Simulation summary

Compound & Symmetry & Theory & Result \\
\hline
NaN & Pnma, No. 62 & DFT (r2SCAN) & max. atomic moment 0.35 μ_B; saturation magnetic polarisation Js 0.00 T; lowest energy among non-FM spin configurations, referenced to FM -70.1 meV per magnetic atom \\
Nb2CH2 & Fdd2 & DFT (r2SCAN) & heat of formation -0.35 eV atom⁻¹ \\
Nd₃CaTe₄ & I4/mmm, No. 139 & DFT (r2SCAN) & heat of formation -1.72 eV atom⁻¹ \\
Ni₂TcNb₅B₆ & Cm, No. 8 & DFT (r2SCAN) & net spin moment 0.00 μB/atom \\